Computed values

Crystal & Space group & Functional & Remark & Maximum zone-center phonon frequency (no LO-TO splitting) [cm^-1] \\
\hline
K2RbTlI4 & No. 10 & r2SCAN & without LO-TO splitting & 116 \\